crystal; symmetry; case; theory; remark; result
Gd2PSe; R-3m; -; PBE; -; "average vF 4.133 10⁵ m/s; maximum site-projected spin moment 6.935 μ_B"
β-AlCo; -; -; PBEsol; doubtful; average vF 3.182 10⁵ m/s
GaInNSb; P3m1; -; PBEsol; doubtful; average vF 4.413 10⁵ m/s
PtHg2; P4/mmm; -1.5% uniaxial strain along [110]; PBEsol; doubtful; average vF 9.188 10⁵ m/s
ordered Zr0.5Hf0.5N; P-6m2; -; PBE+SOC; doubtful; average vF 4.757 10⁵ m/s
NiCu; Pm-3m; -; PBEsol; -; "average vF 2.160 10⁵ m/s; G_VRH 43.93 GPa; stiffness matrix element C44 138.1 GPa; maximum site-projected spin moment 0.126 μ_B"
NZr; P63/mmc; -; PBEsol; doubtful; average vF 4.666 10⁵ m/s
BiIn; P4/nmm; +1.5% (001) biaxial strain; r2SCAN+D3(BJ); doubtful: the k-mesh, or the interpolation on it, may be too coarse; average vF 6.586 10⁵ m/s